polar orthorhombic (Pca21) HfO2 with La on 6.25% of the cation sites and Nb on 6.25% of the cation sites, no applied stress, one quasirandom Hf28La2Nb2O64 supercell, single-domain homogeneous reversal by way of the T phase (P4_2/nmc) by r²SCAN (remark: the same calculation in r2SCAN+rVV10 missed its lab check; the tetragonal structure is distorted; real films switch at far lower fields) => Ec,int from the path's maximum slope, forward direction 14.1 MV/cm, backward-switching intrinsic Ec, from the steepest gradient of the energy–polarization path 14.3 MV/cm